With DFT-HSE06, we obtain for a (11-20)-oriented MnYCsBr6 surface [No. 149] (14.0 Å film) a surface energy of 0.14 J m-2.